Calculated properties

Crystal; Symmetry; System; Theory; F-N distance (in the most stable configuration found) [Å]
Ru; P63/mmc; F-N pair (F off-centre on a vacant Ru site and interstitial N), 96-site supercell; r2SCAN meta-GGA; 2.42